Computed values

With HSE06 hybrid DFT, we obtain for the complex formed by a nitrogen atom occupying an oxygen lattice site and a silicon atom occupying a hafnium lattice site (NO–SiHf) in monoclinic HfO₂ (P2₁/c) (remark: N_O–Si_Hf(+5) can rearrange into a lower defect) a binding energy Eb (energy released on pairing) for N_{O}[+4] + Si_{Hf}[+1] → (N_{O}–Si_{Hf})[+5] of 2.00 eV.